[DFT-r2SCAN] La2In2N3F3 [Pm, No. 6]: mean radius of the first coordination shell around the indium site = 2.533 Å
[DFT-PBEsol] In6N5P [Cm]: mean radius of the first coordination shell around the indium site = 2.209 Å